Simulation summary

compound; symmetry; theory; result
Cs2ZnH4; Pnma, no. 62; HSE06 hybrid DFT; calculated energy gap 5.0 eV
K2H2TeO5; C2/m, no. 12; r2SCAN meta-GGA; magnetization M 0.0 Bohr magnetons per atom